Computed values

an O vacancy holding one H in amorphous In-Hf oxide (In:Hf = 5:1), mean over sites by HSE06 (relaxed in HSE06) (remark: a learned potential made the glass; not checked against measurements; the RPA puts such levels lower in energy; leaves out sites that trap nothing, so probably too deep for the whole film; some of its traps are shallow in r2SCAN, and may ionise in a larger cell) => position of the +1/-1 charge-state transition below the conduction band bottom, once each charge state has taken any downhill hop -0.70 eV
interstitial O in amorphous InGaZnO4 of low density (5.53 g/cm³), at a site where it rests at charge 0 as a peroxide ion, with O bonded to Ga at 1.86 Å, and O bonded to Zn at 2.12 Å, Zn at 2.14 Å, In at 2.22 Å by DD-PBE0 (remark: a learned potential made the glass; not checked against measurements, and a related check on crystals missed; a single hole may be bound too weakly; one site in one model) => (0/1-) defect level below the bottom of the conduction band 1.23 eV, (0/1-) defect level above the top of the valence band 2.49 eV
tetragonal ordered Ge0.25Si0.75 (space group P-4m2), chromium in an interstitial position, alloy with ordered site occupancies by DD-RSH-CAM (remark: a lower state may be missing; a less sure level; may be too deep; less sure for a partly filled d or f shell; this method missed its lab check) => (1+/0) defect level below the bottom of the conduction band 0.01 eV
an O vacancy in amorphous In-Zn oxide (In:Zn = 5:1), mean over sites by HISS (remark: a learned potential made the glass; not checked against measurements; some of its traps are shallow in r2SCAN, and may ionise in a larger cell; leaves out sites that trap nothing; at some sites another trap is over 1 eV lower) => (2+/0) defect level below the bottom of the conduction band -0.40 eV, ε(+2/0) referenced downward from E_CBM, both charge states constrained to one site -0.07 eV
oxygen vacancy in amorphous In–Ga–Zn–O (In:Ga:Zn = 2:1:1), simulation cell of 171 atoms, sample ID 2 by HISS (remark: a learned potential made the glass; not checked against measurements) => trap depth below E_C of the (+2/0) level, with the energetically preferred site taken for each charge -0.16 eV
trigonal lithium metaniobate, indium replacing lithium by DD-RSH-CAM => (2+/1+) defect level below the bottom of the conduction band 1.06 eV
amorphous indium titanium oxide (In:Ti = 5:1 in atomic ratio) with interstitial hydrogen, simulation cell of 155 atoms, sample ID 4 by HISS (remark: a learned potential made the glass; not checked against measurements) => (+1/-1) CTL below the CBM (minimum-energy site for each charge, hydridic H only at -1) -0.23 eV, trap depth below E_C of the (+1/-1) level, with the energetically preferred site taken for each charge -0.23 eV
interstitial O in amorphous In-Ga-Zn oxide (In:Ga:Zn = 2:3:1), at a site where it rests at charge 0 as a peroxide ion, with O bonded to Ga at 2.09 Å, In at 2.26 Å, In at 2.42 Å, and O bonded to In at 2.18 Å, In at 2.28 Å by HISS (remark: a learned potential made the glass; not checked against measurements, and a related check on crystals missed; a single hole may be bound too weakly; one site in one model; includes a lasting rearrangement of the glass; a lower form of another sort isn't counted) => (0/1-) defect level below the bottom of the conduction band 1.36 eV, (1-/2-) defect level below the bottom of the conduction band 2.21 eV, (0/1-) defect level above the top of the valence band 2.42 eV, (1-/2-) defect level above the top of the valence band 1.57 eV